crystal & system & theory & remark & result \\
\hline
2H-tungsten disulfide & Cr on the W site & DD-RSH-CAM & less sure for a partly filled d or f shell; this method missed its lab check & acceptor level (-1/0) above Ev 0.82 eV; acceptor level (-1/0) below Ec 0.80 eV \\
α-gallium oxide & Mg on the Ga site, q = -1, defect density 1×10²⁰ cm⁻³, without phonon-carrier scattering, orientational average & r²SCAN + T-matrix and Boltzmann transport & this method missed its lab check on dopants that give free carriers; the defect's scattering is probably a little low & lattice thermal conductivity at room temperature with defect scattering from force-constant changes only 16.1 W m⁻¹ K⁻¹ \\
In-Ga-Zn oxide (amorphous, 4:2:3 metal atomic ratio) & O atom (neighbours Ga at 1.92 Å (which has 3 O), Ga at 1.92 Å (4 O), Zn at 1.99 Å (4 O), In at 2.36 Å (6 O); 2.85 Å from the defect) at an O vacancy holding one H (charge -1; as H on metal; the missing O was bonded to 1 In, 1 Ga and 2 Zn; nearest metals Ga at 1.7 Å, Zn at 2.1 Å, In at 2.5 Å, Zn at 2.9 Å and Zn at 3.5 Å) & HSE06 ΔSCF on r²SCAN geometries & not checked against measurements; a learned potential made the glass; it may ionize in a larger cell; metals trap two of the electrons, and in HSE06 such forms are almost never as stable as charge +1; without the cell's charged background, about 0.2 eV higher per unit of positive charge & EB(O 1s) − ⟨EB(O 1s, defect-free film)⟩ 0.59 eV \\
amorphous In-Ga-Zn oxide (In:Ga:Zn = 2:3:1) & O atom (bonded to 3 In at 2.03 to 2.12 Å), defect-free, quenched sample 2 & HSE06 on r²SCAN geometries & such values missed their lab check; a learned potential made the glass & ¹⁷O QCC (C_Q) 5.36 MHz \\